DFT results

With r2SCAN+D3(BJ), we obtain for indium-site mercury (Hg_In) (site 1 of 4) in Al₃In₄P₆As (R3m) (substituted fraction x = 1/12) (remark: doubtful: it includes the strain energy of another functional's geometry) a substitutional energy of 1.75 eV.